When Nb4As3P (space group P1) (P1 order with 50% unlike pairs) is calculated with r²SCAN, the ΔE vs. Cm order is 5.095 meV per atom.
When triclinic Sn₂Sb₂Te₅ (space group P1̄, No. 2) (39% unlike-species pairs, P1̄ ordering) is calculated with PBE (remark: doubtful: it includes the strain energy of another functional's geometry), the ΔE vs. Cm order is 4.451 meV per atom.
When Hg2SSe (space group Pmn21) is calculated with revPBE (remark: doubtful: it includes the strain energy of another functional's geometry), the ΔE vs. Cm order is -0.558 meV per atom.
We ran PBE on triclinic SnGeSb₂Te₅ (space group P1, No. 1) (44% unlike-species pairs, P1 ordering) (remark: doubtful: it includes the strain energy of another functional's geometry) and found that its ΔE vs. Cm order is -0.452 meV per atom.
We ran GFN1-xTB (tight binding) on orthorhombic ordered Ga₀.₅Al₀.₅As (space group Pmc2₁, No. 26) and found that its ΔE vs. Cm order is -1.663 meV per atom.
We ran r²SCAN+rVV10 on monoclinic NbHfN₂ (space group C2/m, No. 12) (C2/m ordered phase) (remark: doubtful: it includes the strain energy of another functional's geometry) and found that its ΔE vs. Cm order is -17.57 meV per atom.
We ran MACE-MPA-0 (machine-learned potential) on triclinic GeSiN₂O (space group P1, No. 1) (64% unlike-species pairs, P1 ordering) and found that its ΔE vs. Cm order is 1.438 meV per atom.
When monoclinic ordered Sn₀.₂₅Ge₀.₇₅Se (space group Pm, No. 6) is calculated with SevenNet-l3i5 (machine-learned potential), the ΔE vs. Cm order is 0.966 meV per atom.